Computed values

According to HSE06 ΔSCF, a Si atom (bonded to 3 C at 1.77 to 1.80 Å; 2.9 Å from the defect's centre; 1.3 Å into the 4H-SiC from the interface at the Si face (0001) of 4H-SiC) at interstitial H (charge +1; 1.1 Å into the amorphous SiO2 from the interface at the Si face (0001) of 4H-SiC) in a stack of 4H-SiC/SiO2 heterostructure formed on the polar faces (remark: atoms' shifts narrowly missed their lab check; one small model of the interface; the frozen core made Si's shifts 12% too large in test molecules) has a shift in the silicon 2p core-electron binding energy from its mean inside the pristine 4H-SiC of 1.13 eV.